[r2SCAN] Al2As2InSb (space group Cm): theoretical density = 4.561 g/cc, mean nearest-neighbour distance = 2.536 Å, lattice parameter along the a axis = 18.43 Å, b-axis length = 4.226 Å, c lattice constant = 8.473 Å, lattice angle β of the conventional cell = 103.7 deg
[r2SCAN] Cu8F6S (space group R-3): theoretical density = 5.981 g/cc, mean nearest-neighbour distance = 1.972 Å, lattice parameter along the a axis = 7.807 Å, mean distance between the Cu site and its first-shell neighbors = 2.000 Å
[r2SCAN+rVV10] PbC2N2S2 (space group P-1): theoretical density = 4.134 g/cc, mean nearest-neighbour distance = 1.511 Å, lattice parameter along the a axis = 4.022 Å, b-axis length = 5.887 Å, c lattice constant = 10.98 Å, average nearest-neighbor distance at the 2-coordinate Pb site = 2.610 Å; vs experiment: PbC2N2S2 (monoclinic, C2/c): density = 3.82 g/cm³
[r2SCAN] Mg2S3SeSr2 (space group Pmm2): theoretical density = 3.441 g/cc, mean nearest-neighbour distance = 2.631 Å, lattice parameter along the a axis = 4.059 Å, b-axis length = 4.994 Å, c lattice constant = 9.501 Å, average distance d_avg from Sr to the 7 nearest atoms = 3.178 Å
[r2SCAN] AsSbZn (space group P3m1): theoretical density = 6.721 g/cc, mean nearest-neighbour distance = 2.708 Å, lattice parameter along the a axis = 3.875 Å, c lattice constant = 4.979 Å, average nearest-neighbor distance at the 6-coordinate Zn site = 2.764 Å
[r2SCAN] In4LaO12Y3 (space group Pm): theoretical density = 6.639 g/cc, mean nearest-neighbour distance = 2.177 Å, lattice parameter along the a axis = 5.544 Å, b-axis length = 8.148 Å, c lattice constant = 5.852 Å, lattice angle β of the conventional cell = 90.03 deg
[r2SCAN] SrAgPtSi2 (space group I-4m2): theoretical density = 7.760 g/cc, mean nearest-neighbour distance = 2.652 Å, lattice parameter along the a axis = 4.363 Å, c lattice constant = 10.04 Å, average nearest-neighbor distance at the 4-coordinate Pt site = 2.536 Å
[r2SCAN] scandia (Sc2O3) (space group Pbcn): theoretical density = 4.055 g/cc, mean nearest-neighbour distance = 2.066 Å, lattice parameter along the a axis = 7.739 Å, b-axis length = 5.329 Å, c lattice constant = 5.478 Å, average nearest-neighbor distance at the 6-coordinate Sc site = 2.133 Å; vs experiment: Sc2O3 (Ia-3): density = 3.86 g/cm³ (calculated theoretical (pore-free) density)
[r2SCAN] Al2F6Pd (space group Fm-3m) (remark: doubtful: two programs disagree under PBEsol): theoretical density = 3.121 g/cc, lattice parameter along the a axis = 8.358 Å, average nearest-neighbor distance at the 12-coordinate Al site = 2.960 Å
[r2SCAN] Au4Hg2La5Y (space group I4mm): theoretical density = 10.07 g/cc, mean nearest-neighbour distance = 3.217 Å, lattice parameter along the a axis = 5.351 Å, c lattice constant = 22.72 Å, average nearest-neighbor distance at the 14-coordinate Hg site = 3.521 Å
[r2SCAN] CdMn4Nb (space group F-43m): theoretical density = 7.057 g/cc, mean nearest-neighbour distance = 2.728 Å, lattice parameter along the a axis = 7.369 Å, average nearest-neighbor distance at the 16-coordinate Cd site = 3.092 Å
[HSE06] BrClLiNa (space group Pmm2): theoretical density = 2.205 g/cc, mean nearest-neighbour distance = 2.522 Å, average distance d_avg from Li to the 4 nearest atoms = 2.492 Å, average distance d_avg from Na to the 4 nearest atoms = 2.742 Å